First-principles data

| Formula | Symmetry | System | Functional | Result |
|---|---|---|---|---|
| ScAl2N3 | I-4m2, no. 119 | under an applied pressure of 2.5 GPa | HSE06 hybrid DFT | computed band gap 3.63 eV |
| LiBa2AgSb2 | P-6m2, no. 187 | - | PET-MAD-S 1.6 (machine-learned potential) | elastic constant C44 27.13 GPa; Poisson's ratio (Hill average) 0.201; longitudinal speed of sound in a polycrystal 3.650 km/s; transverse speed of sound in a polycrystal 2.233 km/s; elastic Debye temperature 231.7 K |